Simulation summary

| formula | space group | theory | V/N [Å³ per atom] |
|---|---|---|---|
| BaIn2Ge2 | I4/mmm, tetragonal | DFT (r2SCAN) | 27.1 |